First-principles data

Q: What does r2SCAN+rVV10 give for the etch step *W + *OH + HF(g) → *W-F + H2O(g) (HF turning OH into H2O; once the site has reacted with 1 HF) on pristine monoclinic WO3(001) (periodic surface cell, 1.08 nm² in area)?
A: The length of the newly formed W-F bond in the product is 1.90 angstrom.